1. (100) tetragonal ZrNb₂N surface (No. 129), 9.8 Å thick: r²SCAN N(E) within ~0.2 eV of EF 0.786 states/eV per atom
2. monoclinic Al₂S₂Se (No. 12): rev-vdW-DF2 hole effective mass (harmonic mean over directions) 0.635 m₀, G_Hill 19.38 GPa, Hill-averaged Young's modulus 49.17 GPa, Poisson's ratio (Hill) 0.268
3. (001) cubic Co₄InS₈ surface (No. 216), 9.6 Å thick: HSE (remark: doubtful: it includes the strain energy of another functional's geometry) surface energy per unit area 0.33 J/m^2
4. cubic TaCo₂ (No. 227), W substitutional on Ta, substituted fraction x = 1/8: r²SCAN (remark: doubtful) cell spin magnetic moment 25.77 μ_B
5. BaCaMg2Bi4 (Imma): SevenNet-0 (machine-learned potential) G_Hill 8.66 GPa, Hill-averaged Young's modulus 23.24 GPa, highest phonon frequency at q = 0 for the cell used in the calculation 202.9 cm^-1, excess enthalpy over a mechanical mixture of P4/nmm BaMgBi₂ and P4/nmm CaMgBi₂ 6.824 meV/atom, Poisson's ratio (Hill) 0.342, polycrystalline P-wave velocity 2.337 km s⁻¹
6. LaYInGa, (110)-oriented slab, around 8 angstroms thick, outermost indium swapped out for thallium: HSE N(E) within ~0.2 eV of EF 0.887 states/eV per atom
7. orthorhombic La₂Au₄AgGa₃ (No. 21), Sn substitutional on Ga (4-fold site), substituted fraction x = 1/9: GGA-PBEsol N(E) within ~0.4 eV of EF 0.570 states/eV per atom
8. Y5Si3 (P63/mcm), Co substituting for Si, 1 in 12: HSE12s N(E) within ~0.4 eV of EF 0.517 states/eV per atom
9. monoclinic Ti₂VPd₈ (No. 12): GGA-PBEsol volume 14.5 Å³ per atom
10. BeZn3Se4 (R3m), (11-20) surface, 5.8 Å film: HSE calculated bandgap 2.98 eV
11. tetragonal Cs₃Ag₂Cl₃I₂ (No. 139): GGA-PBEsol E_form -1.28 eV per atom
12. monoclinic InSbTe₂ (No. 11), atomically thin sheet, 1-layer-thick film: rVV10 E_form -0.07 eV per atom